With rev-vdW-DF2, we obtain for the band of the O-H stretch of weakly hydrogen-bonded OH bonded to Si (one mode per cell) at the reacting site after the step O-H* + HfCl4 → O-HfCl3* + HCl on hydroxylated α-quartz SiO2(0001) with 9.7 geminal Si–OH per nm² (in-plane cell area of 1.4 nm²) (remark: not checked against measurements; the product may have lower forms) an infrared intensity (per cell, field normal to the surface) of 72 km/mol.